YPdGa (#62), (001) slab, 3.8 Å thick film by PET-MAD-S 1.6 (machine-learned potential) → specific surface energy 1.37 J/m2